DFT results

The (010) surface of AgAsS (space group Pnma) was studied in r2SCAN+rVV10, where its surface energy equals 0.53 J/m2.
In experiments on AuAg3Te2 (I4132), the density is 9.214 g/cm³ (petzite, 298 K, X-ray density). Within r2SCAN+rVV10, petzite AuAg₃Te₂ is found to have a calculated density of 9.23 g/cm^3, a decomposition energy (negative if stable) of 2 meV/atom and a crystal binding energy relative to isolated atoms of 3.11 eV atom⁻¹.
Ba3OSe2 (space group C2/c) was studied in an optimally tuned hybrid with spin-orbit coupling, where its calculated bandgap equals 4.38 eV.
tetragonal In₅AgSe₈ (space group P-42m, No. 111) was studied in r2SCAN+rVV10, where its magnetic moment equals 0.00 μB/atom.
Within DFT-r2SCAN, an orthorhombic RuCoNb(301) slab (space group Imma, No. 74) is found to have a surface energy of 2.59 J/m2.
Within DFT-r2SCAN, the (111) surface of TiAlGe (space group Cmcm) is found to have a surface energy of 1.42 J/m2.
Within r2SCAN+rVV10, Lu2Be2SiO7 (space group P-421m) is found to have a calculated bandgap of 5.57 eV.
a cubic ruthenium(IV) oxide(111) slab (space group Pa-3, No. 205) was studied in RPBE, where its DFT (RPBE) adsorption energy for H* equals -0.802 eV.
tetragonal holmium orthophosphate (space group I4₁/amd, No. 141) was studied in DFT-HSE06 (remark: 4f levels left out), where its calculated bandgap equals 8.05 eV.
an orthorhombic PtScSi₂(301) slab (space group Pnma, No. 62) was studied in DFT-r2SCAN, where its work function φ equals 4.28 eV.
Lu17Al6VO36 (space group P1) was studied in DFT-r2SCAN (remark: the magnetic order is undecided), where its maximum local magnetic moment equals 1.55 Bohr magnetons, its μ0M equals 0.03 T and its lowest energy among non-FM spin configurations, referenced to FM equals 0.0 meV per magnetic atom.
Within DFT-r2SCAN, tetragonal Pd₄Ni (space group I4/mmm, No. 139) is found to have an atomic volume of 14.2 Å³ per atom.
The dilute limit of Ge doping in cubic PtCo₇ (space group Fm-3m, No. 225) was studied in DFT-r2SCAN, where its solution energy of Ge relative to its pure element equals -0.06 eV, its enthalpy of dissolution per Ge atom at saturation equals 0.41 eV and its lattice volume change per dissolved germanium atom equals 2.7 Å³.
Within r2SCAN+U with independent particles and HSE06's gap, at 589 nm, cubic Mo₂MgO₄ (space group Fd-3m, No. 227) (gap: HSE06, wavelength: 589, thickness: 500) is found to have an index of refraction at λ = 589 nm (if hν is below the direct bandgap) of 2.30 and a refractive-index anisotropy Δn at 589 nm (when below the direct energy gap) of 0.012.
a monoclinic ordered NiGe₀.₂₅Si₀.₇₅(012) slab (space group P2₁/m, No. 11) was studied in DFT-r2SCAN (remark: on (012), next to Si), where its H₂S dissociated-state energy with the fragments next to each other (r2SCAN meta-GGA) equals -1.86 eV.
an orthorhombic Sc₃As₂Se(010) slab (space group Immm, No. 71) was studied in DFT-PBEsol, where its surface energy equals 0.70 J/m2.
Within DFT-r2SCAN, Ti3NbO8 (space group P2/m) is found to have a calculated density of 4.69 g/cm^3, a decomposition energy (negative if stable) of 15 meV/atom, a crystal binding energy relative to isolated atoms of 6.78 eV atom⁻¹ and a DOS at the Fermi level of 0.39 per eV per atom.
Within r2SCAN+rVV10, trigonal YLa₂O₃ (space group P-3m1, No. 164) is found to have a modulus of rigidity of 74 GPa and a tensile modulus of 189 GPa.
Within DFT-HSE06, triclinic V₂SiO₅ (space group P-1, No. 2) is found to have an E_f of -2.83 eV atom⁻¹.
K4OBr2 (space group I4/mmm) was studied in r2SCAN+rVV10, where its E_f equals -1.66 eV atom⁻¹.
triclinic FeHg₈Ag₈Sb₇Se₁₆ (space group P1, No. 1) was studied in r2SCAN+rVV10, where its calculated density equals 7.63 g/cm^3, its decomposition energy (negative if stable) equals 61 meV/atom, its crystal binding energy relative to isolated atoms equals 2.62 eV atom⁻¹ and its DOS at the Fermi level equals 0.01 per eV per atom.
Within DFT (LDA), Y5Se2 (space group C2/c) is found to have a magnetic moment of 0.00 μB/atom.
The dilute limit of Zr doping in trigonal Ti₆CN (space group P-31c, No. 163) was studied in DFT-r2SCAN, where its solution energy of Zr relative to its pure element equals 0.39 eV, its enthalpy of dissolution per Zr atom at saturation equals 0.41 eV and its lattice volume change per dissolved zirconium atom equals 5.4 Å³.
monoclinic ordered Cu₂CdSiTe₀.₁₂₅Se₃S₀.₈₇₅ (space group Cm, No. 8) was studied in r2SCANh, where its calculated bandgap equals 1.55 eV.
AgHg2GaS4 (space group I-4) was studied in DFT-HSE06, where its calculated bandgap equals 1.11 eV.
Within DFT-r2SCAN, a rhombohedral IrNi₃Sc₂(10-17) slab (space group R-3m, No. 166) (without spin polarization) is found to have a work function φ of 3.76 eV.
Ge2Se3 (space group P21/c) was studied in r2SCAN+rVV10, where its E_f equals -0.16 eV atom⁻¹.
tetragonal Bi₃Ga₄As (space group I-42m, No. 121) was studied in r2SCAN+rVV10 (remark: with spin-orbit coupling), where its decomposition energy (negative if stable) equals 51 meV/atom.
zeta-Zn₁₃Co was studied in DFT-r2SCAN, where its E_f equals -0.05 eV atom⁻¹.
Within r2SCAN+rVV10, a monoclinic P₄Se₄(11-1) slab (space group P2₁/c, No. 14) is found to have a surface energy of 0.18 J/m2.
Within DFT-r2SCAN, orthorhombic Ga₄Ce (space group Imma, No. 74) is found to have a magnetic moment of 0.00 μB/atom.
Within DFT-r2SCAN, Ag16Mg8Ge7SiO32 (space group I-4) is found to have a magnetic moment of 0.00 μB/atom.